[RPBE ΔSCF on r²SCAN+rVV10 geometries] Ru(0001)-(2×2) with 0.25 ML of O in hcp sites, surface Ru atom (bonded to 9 Ru, and to C of the adsorbate; 1.2 Å below the adsorbate-free surface's top heavy atom) beside the adsorbed product of the step RuCp2 → Ru(C5H5)* + C5H5*, coverage 0.99 per nm² (remark: its lab check passed, but had no case like this; the product may have lower forms): Ru 3d5/2 BE (vs. EF, one-point calibration to experiment) = 279.68 eV, Ru 3d5/2 binding energy shift relative to the substrate peak = -0.31 eV
[r²SCAN ΔSCF on r²SCAN+rVV10 geometries] bare (110) face of RuAl, surface Ru atom (bonded to 6 Al and 4 Ru, and to F of the adsorbate; level with the adsorbate-free surface's top heavy atom; one of 2 alike) beside reacted SF6 (split into F3S (on Ru), 2 × F (on Al and Ru) and F (on Al)), coverage 1.00 per nm² (remark: its lab check passed, but had no case like this; its calibration, in a metal, may not carry over; other products may be lower): Ru 3d5/2 BE (vs. EF, one-point calibration to experiment) = 278.57 eV